aqueous oxidation of the Si-Si bond of SiH2(NH2)-SiH3 (a cluster model of silicon-rich nitride) by HO2⁻, 1 M etchant, +3 explicit H2O, multi-step oxidation by DLPNO-CCSD(T)/CBS//B3LYP-D4 plus ωB97M-V/SMD solvation (remark: this method missed its lab check; probably overstates the barrier, as another protonated group would leave first) → overall free-energy barrier ΔG‡ (25 °C, largest climb from the reactants or any earlier minimum, even an off-pathway one) 43.7 kJ mol⁻¹, lg(k/s⁻¹) per bond from Eyring theory at 25 °C and c(etchant) = 1 mol/L 5.1
the aqueous oxidation of the Ge-Si bond of Ge(OH)-Si at a corner of a ten-atom cage cut from silicon and capped with H, as on a (111) face, with Si elsewhere (a cluster model of SiGe) by peracetic acid, 3 further explicit waters, etchant at 1 mol/L, multistep oxidation by PBE0-D3(BJ)/SMD//B3LYP-D4 (remark: this method missed its lab check; ωB97M-V's barriers for Ge and SiGe are far above those from measured etch rates) → free energy of activation ΔG_act (25 °C, max. rise from reactants or any prior minimum) 74.7 kJ mol⁻¹, lg(k/s⁻¹) per bond from Eyring theory at 25 °C and c(etchant) = 1 mol/L -0.3
the aqueous oxidation of the Si-Si bond of SiH3-SiH3 (a cluster model of silicon) by H2O2, 6 further explicit waters, etchant at 1 mol/L, a second alternative to the lowest path found, multistep oxidation by LC-ωPBE-D3(BJ)/SMD//B3LYP-D4 (remark: this method missed its lab check) → free energy of activation ΔG_act (25 °C, max. rise from reactants or any prior minimum) 155.5 kJ mol⁻¹
wet-etch step in which OH⁻ breaks the Si-O bond of Si(OH)2F-OH in water, explicit solvation by 3 further H2O, 1 mol dm⁻³ etchant, by an associative mechanism by r2SCAN-D4/SMD//B3LYP-D4 (remark: this method missed its lab check) → free energy of activation ΔG_act (25 °C, max. rise from reactants or any prior minimum) 46.5 kJ mol⁻¹, lg(k/s⁻¹) per bond from Eyring theory at 25 °C and c(etchant) = 1 mol/L 4.7
Si-H oxidation of SiH(OH)2-H by HO2⁻(aq), 1 M etchant, +3 explicit H2O, multi-step oxidation by DLPNO-CCSD(T)/CBS//B3LYP-D4 plus ωB97M-V/SMD solvation (remark: this method missed its lab check) → free energy of activation ΔG_act (25 °C, max. rise from reactants or any prior minimum) 51.4 kJ mol⁻¹, lg(k/s⁻¹) per bond from Eyring theory at 25 °C and c(etchant) = 1 mol/L 3.8
B-O bond breaking by aqueous HF etchant in a B(OH)2-OSi(OH)3 cluster model of BSG (borosilicate glass), explicit solvation by 2 further H2O, 1 mol dm⁻³ etchant, by an associative mechanism by ωB97M-V/SMD//B3LYP-D4 (remark: this method missed its lab check) → free energy of activation ΔG_act (25 °C, max. rise from reactants or any prior minimum) 57.7 kJ mol⁻¹, lg(k/s⁻¹) per bond from Eyring theory at 25 °C and c(etchant) = 1 mol/L 2.7, base-10 logarithm of the second-order rate constant per bond in L/(mol·s) from the Eyring equation at 25 °C and infinite dilution 2.7
breaking of the Si-N bond by OH⁻(aq) in SiN_x modeled as the cluster Si(NH2)2F-NHSiH3, 6 additional explicit waters, etchant concentration 1 mol/L, associative mechanism, alternative to the lowest-energy path located by ωB97M-V/C-PCM//B3LYP-D4 (remark: this method missed its lab check; ωB97M-V's Si-N barriers are far below those from measured etch rates) → free energy of activation ΔG_act (25 °C, max. rise from reactants or any prior minimum) 56.1 kJ mol⁻¹
the aqueous cleavage of the Ge-O bond of GeF3-OSi(OH)3 (a cluster model of a silicate of Ge) by HF with H3O⁺, 3 further explicit waters, etchant at 1 mol/L, its parts already together, a second alternative to the lowest path found, associative path by r2SCAN-D4/SMD//B3LYP-D4 (remark: this method missed its lab check; rough, as a constrained structure stands in for a saddle) → free energy of activation ΔG_act (25 °C, max. rise from reactants or any prior minimum) 37.8 kJ mol⁻¹